DFT results

r²SCAN+U run on orthorhombic CdMn2O3 (#44) finished: lead of parallel spins over the best other order = -91 meV per magnetic atom